Simulation summary

According to r²SCAN+rVV10, monoclinic HfTeSe<sub>4</sub> in No. 10 has a bulk modulus B<sub>0</sub> of 32 GPa.
According to r²SCAN+rVV10, a neutral copper-site vacancy in hexagonal AgCu<sub>2</sub>Y<sub>6</sub> in No. 189 has a total magnetic moment change ΔM upon vacancy formation of 0.00 μ_B.
At the the study of adsorption in the RPA (on RPBE's orbitals and structures) level, rhombohedral NiSr<sub>2</sub>Si(0001) in No. 160 shows a RPA site-preference energy of CO (top minus best other site) of 0.36 eV.
At the DFT (PBEsol) level, rhombohedral platinum monoboride (PtB) in No. 166 shows a heat of formation of -0.20 eV per atom.
At the DFT (LDA) level, tetragonal Nb<sub>3</sub>S<sub>2</sub> in No. 139 shows a bulk modulus B<sub>0</sub> of 117 GPa.
According to DFT (r2SCAN), monoclinic GaSiO<sub>3</sub> in No. 15 has a density ρ of 4.33 g/cm^3 and an E<sub>coh</sub> of 5.53 eV per atom.
According to r²SCAN+rVV10, rhombohedral Ba<sub>3</sub>SeO<sub>6</sub>(01-12) in No. 148 has a γ<sub>surf</sub> of 0.87 J m⁻².
At the HSE06+D3 level, MgCdZn2Te4 in I-42m shows a calculated minimum vertical gap between the valence and conduction bands of 2.37 eV, a calculated band-gap energy (incl. SOC) of 2.07 eV, a density ρ of 5.37 g/cm^3 and an energy above the convex hull of competing phases of 32 meV/atom.